Simulation summary

r2SCAN+rVV10 gives Ca$_3$WO$_6$(10$\bar{1}$) on InP(110) a work of interfacial separation of 1.27 J/m², a shortest interatomic distance across the interface of 2.10 angstrom and an interface dipole barrier of -1.09 eV.
r2SCAN+rVV10 gives TiO$_2$(100) (P4$_2$/mnm) on SrMg$_2$As$_2$(0001) a work of interfacial separation of 0.696 J/m², a shortest interatomic distance across the interface of 2.03 angstrom and an interface dipole barrier of 1.04 eV.
r2SCAN+rVV10 gives R-3m MgAl2Se4(0001) on C2/c NdNbO4(22-1) a work of interfacial separation of 0.516 J/m², a shortest interatomic distance across the interface of 1.87 angstrom and an interface dipole barrier of 0.377 eV.
r2SCAN+rVV10 gives Ba$_3$P$_4$(110) on monoclinic Ga$_2$O$_3$(100) a work of interfacial separation of 0.712 J/m², a shortest interatomic distance across the interface of 2.36 angstrom and an interface dipole barrier of -0.966 eV.